First-principles data

formula & case & method & remark & result \\
\hline
O vacancy with 2 added H atoms near the amorphous HfO2/amorphous Al2O3 interface & in the amorphous Al2O3, 0.1 Å away from interface 1 & TASK & one site in one model; the passivant doesn't stay bonded at the defect; the defect moves or rebonds away from this site; a nearby site is lower; a lower state of another sort isn't counted; its depth differs with its charge; the same calculation in HSE06 missed its lab check & transition level above valence band of amorphous HfO2 (+4/+2) 2.75 eV \\
(100)-oriented orthorhombic Hf0.5Zr0.5O2 on amorphous Al2O3 & Al atom (bonded to 5 O at 1.79 to 1.86 Å; 2.4 Å from the defect's centre; 0.8 Å into the amorphous Al2O3 from the interface) at an O vacancy (charge +2; at the interface) in a stack & HSE06 ΔSCF & atoms' shifts narrowly missed their lab check; one small model of the interface; the alloy is an ordered stand-in; the frozen core made Al's shifts 12% off in test molecules & core-level Al 2p binding-energy shift (relative to the mean line inside the amorphous Al2O3 without the defect) 0.04 eV \\